1. rhombohedral RbAuF6 (R-3m, rhombohedral): rSCAN (remark: doubtful: it includes the strain energy of another functional's geometry) formation energy -1.59 eV per atom
2. rhombohedral Ge6SnSSe6 (R3m, rhombohedral): GGA-PBEsol (remark: doubtful: it relaxed to a cell whose proportions differ from the given one's by over 8%) formation energy -0.27 eV per atom
3. NbW2O6 (P42/mnm): r²SCAN formation energy -2.26 eV per atom
4. tetragonal Co8Al (I4/mmm, tetragonal), ferromagnetically ordered: r²SCAN formation energy -0.11 eV per atom
5. orthorhombic Ag3Sb2 (Ibam, orthorhombic): GGA-PBEsol formation energy 0.09 eV per atom
6. YTiCl6 (Fm-3m): r²SCAN formation energy -2.12 eV per atom
7. cubic Ti7AlN2 (Fm-3m, cubic): revTPSS (remark: doubtful: it includes the strain energy of another functional's geometry) formation energy -0.89 eV per atom
8. NiIr3Ga4 (Im-3m): BEEF-vdW formation energy -0.34 eV per atom
9. monoclinic In3B2As4Sb (Cm, monoclinic): PET-MAD-S 1.6 (machine-learned potential) formation energy -0.02 eV per atom
10. orthorhombic CFN (Pmmn, orthorhombic): RPA@r2SCAN formation energy -0.02 eV per atom
11. rhombohedral Y2CoAgO6 (R-3, rhombohedral): BEEF-vdW (remark: doubtful: it includes the strain energy of another functional's geometry) formation energy -2.01 eV per atom
12. NbO-type MoN: SevenNet-0 (machine-learned potential) formation energy -0.35 eV per atom; vs experiment: MoN (phase not stated): formation enthalpy -17 kcal/mol, or -0.369 eV/atom
13. LaSiO (R-3m): LDA formation energy -2.31 eV per atom
14. monoclinic AuSnP (C2, monoclinic): TM formation energy -0.05 eV per atom
15. BaTeWO6 (P3): r²SCAN formation energy -2.24 eV per atom
16. tetragonal Mg2Cu (P4/mmm, tetragonal): PET-OMat-S (machine-learned potential) formation energy 0.02 eV per atom; vs experiment: Mg2Cu (orthorhombic, Fddd): formation enthalpy -29.5 kJ/mol (298 K)
17. monoclinic MgVS2 (C2/m, monoclinic): HSE06 formation energy -1.56 eV per atom
18. tetragonal HfZrTaO6 (I4mm, tetragonal): MS-B86bl (remark: doubtful: it includes the strain energy of another functional's geometry) formation energy -2.88 eV per atom
19. rhombohedral TiSn2Se6 (R-3, rhombohedral): r2SCAN+D3(BJ) formation energy -0.66 eV per atom
20. monoclinic Sn6SSe2Te3 (C2/m, monoclinic): r²SCAN formation energy -0.32 eV per atom
21. Pt7Ge3Si (P-6m2): r²SCAN formation energy -0.30 eV per atom
22. orthorhombic NbRh5 (Cmmm, orthorhombic): GGA-PBEsol formation energy -0.35 eV per atom
23. tetragonal Ni5In2Bi (I4/mmm, tetragonal): GGA-PBEsol formation energy 0.08 eV per atom
24. Cd3Lu4Ga (P4/mmm): r²SCAN formation energy -0.40 eV per atom